Computed values

compound & symmetry & theory & remark & result \\
\hline
Sr3IrO5 & C2/c & HSE & the magnetic order is undecided & net moment 0.0 μB/atom \\
Pd$_5$Ge & C2/m & isotropic Eliashberg theory in r2SCAN & - & superconducting temperature by isotropic Eliashberg theory in r2SCAN 0.0 K \\
Ni$_3$AgAs$_3$ & Imma & r2SCAN+rVV10 & - & net moment 0.0 μB/atom \\
YFeSi$_2$ & Cmcm & r²SCAN & - & largest atomic moment 2.60 μB; magnetisation 0.00 T; size of the spin polarisation at Fermi level 0.00 %; lead of parallel spins over the best other order -7 meV per magnetic atom \\
YMo$_4$N$_5$ & P2/c & r²SCAN & - & volume 12 Å³/atom \\
HfSn$_2$O$_6$ & Pbcn & r2SCAN+rVV10 & - & energy of formation -2.6 eV/atom \\
RuNb$_2$O$_7$ & P2$_1$/c & r2SCAN+rVV10 & - & net moment 0.0 μB/atom \\
V3WN4 & P-6m2 & r²SCAN & - & energy of formation -1.1 eV/atom \\